First-principles data

- chalcopyrite AgGaS2 (space group I-42d), Ru substituting for Ga, 1 in 10: r2SCAN+D3(BJ) substitution energy 2.91 eV
- A15 PdV$_3$, cobalt replacing vanadium (Co$_{\mathrm{V}}$), 1-in-24 replacement: DFT-HSE06 substitution energy 1.02 eV
- Al$_2$NiO$_4$ (space group I4$_1$/amd, #141), hafnium replacing nickel (HfNi), 1-in-4 replacement: rMS-RPBEl (remark: doubtful: it includes the strain energy of another functional's geometry) substitution energy -4.80 eV
- α-Sn (space group Fd-3m), Pb substituting for Sn, 1 in 32: DFT-r2SCAN substitution energy 0.28 eV
- Mo$_2$TiS$_3$Se$_3$ (space group Cm, #8), phosphorus replacing sulfur (PS) (next to 1 Mo and 2 Ti), 1-in-9 replacement: r2SCAN+D3(BJ) substitution energy 1.93 eV
- Al$_6$Ni$_4$PtIr (space group P1, #1), mercury replacing aluminum (HgAl) (site 4 of 6), 1-in-18 replacement: r2SCAN+SOC (remark: doubtful: it includes the strain energy of another functional's geometry) substitution energy 2.36 eV
- Sn$_2$Pt$_9$Hf (space group P4/mmm, #123), gold replacing platinum (AuPt) (site 3 of 4), 1-in-36 replacement: PET-OMat-S (machine-learned potential) substitution energy 0.68 eV
- FeGa (space group R-3m), Au substituting for Fe (site 1 of 3), 1 in 13: MACE-MPA-0 (machine-learned potential) substitution energy 1.34 eV
- CdP$_2$ (space group Pna2$_1$, #33), manganese replacing phosphorus (MnP) (site 2 of 2), 1-in-16 replacement: DFT-r2SCAN substitution energy 2.07 eV
- Pd$_2$Pt$_9$Ti (space group P4/mmm, #123), indium replacing palladium (InPd), 1-in-4 replacement: r2SCAN+SOC (remark: doubtful: it includes the strain energy of another functional's geometry) substitution energy -1.25 eV
- ordered Mg$_{0.75}$Cd$_{0.25}$O (space group Cmmm, #65), indium replacing cadmium (InCd), 1-in-4 replacement: DFT-PBEsol substitution energy 0.73 eV
- InPd$_3$ (space group Pm$\bar{3}$m, #221), tungsten replacing indium (WIn), 1-in-8 replacement: DFT-r2SCAN substitution energy 0.81 eV
- Co$_5$Ru$_3$Si$_8$ (space group R3, #146), iridium replacing cobalt (IrCo) (next to 7 Si), 1-in-10 replacement: DFT-r2SCAN (remark: doubtful: it includes the strain energy of another functional's geometry) substitution energy -0.19 eV
- ordered InSe$_{0.75}$S$_{0.25}$ (space group Imm2, #44), antimony replacing selenium (SbSe) (site 1 of 3), 1-in-12 replacement: r2SCAN+rVV10 substitution energy 2.27 eV
- beta-Lu$_2$Si$_2$O$_7$, selenium replacing silicon (SeSi), 1-in-6 replacement: DFT-PBEsol substitution energy 7.41 eV
- Al$_3$PSb$_2$ (space group P3m1, #156), germanium replacing phosphorus (GeP) (site 2 of 2), 1-in-8 replacement: r2SCAN+D3(BJ)-ATM+SOC substitution energy 1.50 eV
- Al$_2$AgLiS$_4$ (space group I$\bar{4}$, #82), arsenic replacing sulfur (AsS), 1-in-16 replacement: PET-OMat-S (machine-learned potential) substitution energy 2.49 eV
- V$_4$N$_2$PAs (space group P$\bar{6}$m2, #187), chlorine replacing nitrogen (Cl$_{\mathrm{N}}$), 1-in-8 replacement: DFT-HSE06 substitution energy 2.00 eV
- HfY$_4$N$_5$ (space group I4/m, #87), boron replacing nitrogen (BN) (next to 2 Hf and 4 Y), 1-in-15 replacement: BEEF-vdW substitution energy 3.63 eV
- B3 BeS, cobalt replacing beryllium (CoBe), 1-in-27 replacement: optPBE-vdW substitution energy 2.38 eV
- GaAu$_3$Sr$_2$ (space group Pmm2, #25), zinc replacing gallium (ZnGa), 1-in-4 replacement: PET-OMat-S (machine-learned potential) substitution energy 0.24 eV
- Co$_8$WTa$_3$ (space group P3m1, #156), titanium replacing tantalum (TiTa) (next to 12 Co, 1 Ta and 3 W), 1-in-9 replacement: SG4 (remark: doubtful: it includes the strain energy of another functional's geometry) substitution energy -0.10 eV
- Rh$_2$HgPdO$_6$ (space group Cmmm, #65), phosphorus replacing oxygen (PO) (2-fold site), 1-in-18 replacement: DFT-r2SCAN substitution energy 1.88 eV
- Sn$_5$Pt$_5$Nb$_4$ (space group P1, #1), zinc replacing platinum (ZnPt) (7-fold site), 1-in-10 replacement: DFT (LDA) (remark: doubtful: it includes the strain energy of another functional's geometry) substitution energy 3.13 eV
- Au$_3$O$_4$ (space group P2$_1$/c, #14), palladium replacing gold (PdAu) (site 2 of 2), 1-in-12 replacement: DFT-HSE06 (remark: doubtful: it includes the strain energy of another functional's geometry) substitution energy -1.87 eV
- β-Ta$_2$N, sulfur replacing nitrogen (SN) (site 2 of 2), 1-in-9 replacement: AM05 (remark: doubtful: it includes the strain energy of another functional's geometry) substitution energy 3.19 eV
- cubic perovskite SrCsF$_3$, chlorine replacing fluorine (ClF), 1-in-21 replacement: DFT-PBEsol substitution energy 1.89 eV
- AmSb (space group R$\bar{3}$m, #166), gallium replacing antimony (GaSb), 1-in-14 replacement: DFT-r2SCAN (remark: doubtful: it includes the strain energy of another functional's geometry) substitution energy 1.96 eV
- CuCo$_2$MnN (space group P2/m, #10), chromium replacing copper (CrCu), 1-in-6 replacement: DFT-r2SCAN substitution energy 1.09 eV
- InSmBa$_3$S$_6$ (space group R$\bar{3}$c, #167), mercury replacing indium (HgIn), 1-in-4 replacement: DFT-r2SCAN (remark: doubtful: the cell isn't fully relaxed) substitution energy 3.17 eV
- D03 GaFe$_3$, nickel replacing gallium (NiGa), 1-in-8 replacement: DFT (LDA) (remark: doubtful: it includes the strain energy of another functional's geometry) substitution energy 1.30 eV
- chalcopyrite GaCuS$_2$ (space group I$\bar{4}$2d, #122), rhenium replacing gallium (ReGa), 1-in-8 replacement: DFT-r2SCAN (remark: doubtful: two programs disagree under PBEsol) substitution energy 3.07 eV